First-principles data

## tetragonal WSi$_{2}$
RPBE results
remark: not checked against measurements
square of the intraband plasma energy along the a axis: 6.55 eV²
(ħω_p,c)²: 8.49 eV²

## ZrNi$_{2}$Si$_{2}$ (I4/mmm)
RPBE results
remark: not checked against measurements
square of the intraband plasma energy along the a axis: 19.5 eV²
(ħω_p,c)²: 37.5 eV²

## Cu3Au-type VIr$_{3}$
r2SCAN + SOC results
remark: not checked against measurements
squared Drude plasma energy: 28.0 eV²

## cuprostibite (Cu$_{2}$Sb)
r2SCAN results
remark: not checked against measurements
square of the intraband plasma energy along the a axis: 47.7 eV²
(ħω_p,c)²: 32.5 eV²

## ScCu2 (I4/mmm)
RPBE results
remark: not checked against measurements
square of the intraband plasma energy along the a axis: 21.7 eV²
(ħω_p,c)²: 17.3 eV²

## MnP-type RhSi
r2SCAN results
remark: not checked against measurements
square of the intraband plasma energy along the a axis: 1.48 eV²
squared Drude plasma frequency (ħω_p)² along b: 12.4 eV²
(ħω_p,c)²: 5.70 eV²

## NaTl-type LiZn
r2SCAN results
remark: not checked against measurements
squared Drude plasma energy: 65.1 eV²

## Hf$_{2}$Si (I4/mcm)
r2SCAN results
remark: not checked against measurements
square of the intraband plasma energy along the a axis: 7.81 eV²
(ħω_p,c)²: 22.5 eV²

## Zr$_{4}$Al$_{3}$ (P6/mmm)
PBEsol results
remark: not checked against measurements
square of the intraband plasma energy along the a axis: 11.5 eV²
(ħω_p,c)²: 25.5 eV²

## cubic ZrP
r2SCAN results
remark: not checked against measurements
squared Drude plasma energy: 44.7 eV²

## NbPd2 (Immm)
RPBE results
remark: not checked against measurements
square of the intraband plasma energy along the a axis: 43.4 eV²
squared Drude plasma frequency (ħω_p)² along b: 32.8 eV²
(ħω_p,c)²: 17.8 eV²

## L12 Cu$_{3}$Au (Pm-3m)
r2SCAN results
remark: not checked against measurements
squared Drude plasma energy: 57.5 eV²

## LiPt (P-6m2)
r2SCAN results
remark: not checked against measurements
square of the intraband plasma energy along the a axis: 68.2 eV²
(ħω_p,c)²: 11.8 eV²

## In (I4/mmm)
RPBE results
remark: not checked against measurements
square of the intraband plasma energy along the a axis: 91.5 eV²
(ħω_p,c)²: 92.3 eV²

## Ru$_{2}$Si (Pnma)
PBEsol results
remark: not checked against measurements
square of the intraband plasma energy along the a axis: 8.90 eV²
squared Drude plasma frequency (ħω_p)² along b: 18.7 eV²
(ħω_p,c)²: 10.8 eV²

## Zr$_{2}$Al (I4/mcm)
RPBE results
remark: not checked against measurements
square of the intraband plasma energy along the a axis: 10.2 eV²
(ħω_p,c)²: 18.4 eV²

## A15 Mo3Sn (Pm-3n)
r2SCAN results
remark: not checked against measurements
squared Drude plasma energy: 29.0 eV²

## NbS (P-6m2)
r2SCAN results
remark: not checked against measurements
square of the intraband plasma energy along the a axis: 30.2 eV²
(ħω_p,c)²: 50.8 eV²

## C40 TaSi$_{2}$
r2SCAN results
remark: not checked against measurements
square of the intraband plasma energy along the a axis: 11.3 eV²
(ħω_p,c)²: 17.9 eV²

## SrAg$_{2}$Ge$_{2}$ (I4/mmm)
r2SCAN results
remark: not checked against measurements
square of the intraband plasma energy along the a axis: 23.4 eV²
(ħω_p,c)²: 37.0 eV²

## HfNi$_{2}$Si$_{2}$ (I4/mmm)
RPBE results
remark: not checked against measurements
square of the intraband plasma energy along the a axis: 20.5 eV²
(ħω_p,c)²: 40.3 eV²

## Heusler ScCu2In (Fm-3m)
r2SCAN + SOC results
remark: not checked against measurements
squared Drude plasma energy: 24.7 eV²

## Mo2CoB2 (Immm)
RPBE results
remark: not checked against measurements
square of the intraband plasma energy along the a axis: 15.2 eV²
squared Drude plasma frequency (ħω_p)² along b: 19.8 eV²
(ħω_p,c)²: 12.0 eV²

## LiPtGa$_{2}$ (Fm-3m)
r2SCAN + SOC results
remark: not checked against measurements
squared Drude plasma energy: 45.8 eV²